Simulation summary

BN [F-43m, cubic], point defect Mg_i, electrically neutral, 1x10^20 defects/cc | r2SCAN + T-matrix and Boltzmann transport (remark: this method missed its lab check) | mean phonon-defect scattering rate (3 THz) 1.8 ns⁻¹ | mean phonon-defect scattering rate (4 THz) 7.4 ns⁻¹ | mean phonon-defect scattering rate (6 THz) 130 ns⁻¹ | mean phonon-defect scattering rate (8 THz) 380 ns⁻¹ | mean phonon-defect scattering rate (12 THz) 220 ns⁻¹ | mean phonon-defect scattering rate (16 THz) 240 ns⁻¹
reaction Ru(Me-amd)2(CO)2* → Ru(CH3NC(CH3)NCH2)(Me-amd)(CO)2* + H* on Al-terminated RuAl(100) precovered with 14.9 Al per nm², 1.61 nm² cell, Me-amd: N,N'-dimethylacetamidinate | harmonic transition-state theory on optB88-vdW//rev-vdW-DF2 (remark: the same calculation in rev-vdW-DF2 missed its lab check on clean surfaces' barriers; the surface itself rearranges; the layer is metastable; may be too fast, as any rise to the separated fragments isn't counted) | log10 of the forward rate constant in s⁻¹ (200 °C) -1.3 | log10 of the forward rate constant in s⁻¹ (300 °C) 1.2 | log10 of the forward rate constant in s⁻¹ (400 °C) 2.9 | log10 of the reaction probability per collision from the gas (300 °C) -0.3